Calculated properties

crystal  space group  case  functional  remark  result  expt.
Sn2Ge3 (tin germanide)  Cm  -  GGA-PBEsol  -  DOS near EF (about ±0.2 eV) 0.052 states/eV per atom  -
Li5TaO5 (lithium tantalum oxide)  C2/m  under uniaxial strain of +1.6% in the [100] direction  GW (G₀W₀@PBE)  -  calculated band gap Eg 5.72 eV  -
InGa3O6  Cm  +4.5% biaxial strain in the (001) plane, other dimensions held  HSE06@PBE  -  calculated band gap Eg 2.52 eV  (In0.25Ga0.75)2O3 (alloy): band gap = 4.55 eV (film)
Sc2Ta2GaAs (scandium tantalum gallium arsenide)  F222  -1.6% biaxial strain parallel to (010)  GGA-PBE  -  longest As bond length in the first coordination shell 2.763 Å; perpendicular strain ε⊥ along the (010) normal 1.163 %  -
B4Al2N5P  P3m1  -  LDA  -  E_f -1.00 eV atom⁻¹  -
Ba2Zn3As2O2  I4/mmm  +3% biaxial strain in the (100) plane  LAK  -  calculated band gap Eg 0.63 eV  -
Zr-Sc compound Zr3Sc  Pm-3m  applied [110]–[001] shear of +3.38%  vdW-DF-cx  -  electronic density of states at the Fermi level N(EF) 1.592 states/eV per atom  -
Nb-Ta compound NbTa  P4/mmm  -  SCAN  without LO-TO splitting  ω_max(Γ) 173 1/cm  -